[SevenNet-l3i5 (machine-learned potential)] monoclinic TiZrSi2 (space group P21/m, monoclinic): E_form = -0.8 eV per atom